Formula & Symmetry & System & Method & Result \\
\hline
Al2O3 & - & recoiling O atom, corundum structure, bonded to 4 Al, 190-atom cell at 0 K, kicked along [-0.57 1 -0.43 -0.25], 48° from pointing at a bonded neighbour, on a line that passes 1.1 Å from the O atom 4.5 Å ahead & r²SCAN molecular dynamics & greatest kinetic energy of any other atom (after a recoil of 11.9 eV) 1.7 eV; greatest kinetic energy of any other atom (after a recoil of 14.3 eV) 2.1 eV; greatest kinetic energy of any other atom (after a recoil of 17.2 eV) 2.7 eV; greatest kinetic energy of any other atom (after a recoil of 20.6 eV) 3.3 eV; greatest kinetic energy of any other atom (after a recoil of 24.8 eV) 3.9 eV; greatest kinetic energy of any other atom (after a recoil of 29.7 eV) 3.6 eV \\
Si & Fd-3m & recoiling Si atom, bonded to 4 Si, 144-atom cell at 0 K, kicked about 3° off [210], 38° from pointing at a bonded neighbour, on a line that passes 1.4 Å from the Si atom 3.6 Å ahead & r²SCAN molecular dynamics & greatest kinetic energy of any other atom (after a recoil of 6.91 eV) 2.3 eV; greatest kinetic energy of any other atom (after a recoil of 9.95 eV) 2.4 eV; greatest kinetic energy of any other atom (after a recoil of 11.9 eV) 2.5 eV; greatest kinetic energy of any other atom (after a recoil of 14.3 eV) 2.8 eV; greatest kinetic energy of any other atom (after a recoil of 15.7 eV) 2.9 eV; greatest kinetic energy of any other atom (after a recoil of 17.2 eV) 3.3 eV \\
Ge & Fd$\bar{3}$m & Ge recoil, bonded to 4 Ge, 144-atom cell at 0 K, kicked along [-1 -0.52 -0.09], 43° from pointing at a bonded neighbour, on a line that passes 1.2 Å from the Ge atom 3.8 Å ahead & r²SCAN molecular dynamics & greatest kinetic energy of any other atom (after a recoil of 6.91 eV) 2.1 eV; greatest kinetic energy of any other atom (after a recoil of 8.29 eV) 1.7 eV; greatest kinetic energy of any other atom (after a recoil of 9.95 eV) 2.0 eV; greatest kinetic energy of any other atom (after a recoil of 11.9 eV) 2.2 eV; greatest kinetic energy of any other atom (after a recoil of 14.3 eV) 2.4 eV; greatest kinetic energy of any other atom (after a recoil of 15.7 eV) 2.2 eV \\